Simulation summary

formula	system	functional	remark	oxygen 1s ionisation energy referred to the adsorbate-free surface's vacuum level after calibration against a single measured line [eV]	O 1s CLS relative to the substrate component [eV]
amorphous SiO2 with 4.1 F per nm²	O atom (in C2H4O; bonded to C, and to Si of the surface) of reacted MeCHO (inserted into a surface Si-O bond), coverage 0.69 per nm²	HSE06 ΔSCF on r2SCAN+rVV10 geometries	its lab check passed, but had no case like this; one small patch, and a learned potential made the glass; the surface is metastable, as it has a lower form; other products may be lower	538.46	-0.34
clean (001) face of HfO2 in the monoclinic phase	surface O atom (bonded to 2 Hf, and to B of the adsorbate; 0.1 Å below the adsorbate-free surface's top heavy atom; one of 2 alike) beside reacted BCl3 (split into BCl2 (on Hf and O) and Cl (on Hf)), 0.95 nm⁻² coverage	HSE06 ΔSCF on r2SCAN+rVV10 geometries	its lab check passed, but had no case like this; the surface is metastable, as it has a lower form; other products may be lower	536.74	0.70
amorphous Al2O3 with 7.2 OH per nm²	surface O atom (bonded to H and 2 Al; donating an H bond to O; 2.5 Å below the adsorbate-free surface's top heavy atom) beside intact adsorbed Si2Cl6, coverage 0.90 per nm²	HSE06 ΔSCF on r2SCAN+rVV10 geometries	its lab check passed, but had no case like this; one small patch, and a learned potential made the glass; the surface is metastable, as it has a lower form; a bond of the surface opens	537.84	1.85